[HSE06 hybrid DFT] Pd₈Cd₇AuBi₂ (space group C2) (remark: doubtful: it includes the strain energy of another functional's geometry): mixing energy relative to Pd₄Au₄Bi and Pd₄Cd₄Bi in the I4/mmm structure = -16.38 meV per atom